When orthorhombic Mg2PdO4 (010) in Cmmm (top layer a half layer of PdO2, then O) is calculated with r2SCAN, the out-of-plane displacement of outer oxygen atoms (positive away from the slab centre) is -0.06 Å and the out-of-plane displacement of outer palladium atoms (positive away from the slab centre) is -0.03 Å. When the (110) surface of Cu3NbO4 in I-42m (ending in half a plane of Cu over O) is calculated with r2SCAN, the out-of-plane displacement of outer copper atoms (positive away from the slab centre) is -0.42 Å. When hexagonal YZnGe (10-10) in P63/mmc (top layer 0.5 Y (out of 2 Y), then Zn (out of ZnGe), Ge (out of ZnGe), 1.5 Y (out of 2 Y) and ZnGe) is calculated with r2SCAN, the out-of-plane displacement of outer yttrium atoms (positive away from the slab centre) is -0.27 Å. We ran r2SCAN on the (001) surface of HfVGe in I4/mmm (ending in Hf over Ge) and found that its out-of-plane displacement of outer hafnium atoms (positive away from the slab centre) is -0.29 Å. When cubic PtHg4 (100) in Im-3m (top layer a half layer of Pt, then 4 Hg) is calculated with r2SCAN, the out-of-plane displacement of outer platinum atoms (positive away from the slab centre) is -0.27 Å. When monoclinic RbBiSiS4 (010) in P21/c (top layer a half layer of S, then a half layer of S and S) is calculated with r2SCAN+rVV10, the out-of-plane displacement of outer sulfur atoms (positive away from the slab centre) is -0.13 Å. When tetragonal SrZnPF (102) in P4/nmm (top layer ZnF, then SrP) is calculated with r2SCAN, the out-of-plane displacement of outer fluorine atoms (positive away from the slab centre) is 0.04 Å and the out-of-plane displacement of outer zinc atoms (positive away from the slab centre) is -0.28 Å. When rhombohedral Ca4Ag3Sn (0001) in R-3m (top layer a half layer of Ag, then Ca, Ag, Ca and Sn) is calculated with r2SCAN, the out-of-plane displacement of outer silver atoms (positive away from the slab centre) is -0.44 Å.